Sr₅Au₃ in I4/mcm by DFT-r2SCAN => unscreened Drude ħω_p 2.30 eV, smallest principal value of unscreened ħω_p 2.11 eV, lowest bulk plasmon energy 7.92 eV, −ε_1/ε_2 at 633 nm 1.1, opaque-surface solar absorptance α_sol 34 %, visible transmittance T_vis at a film thickness of 10 nm 46 %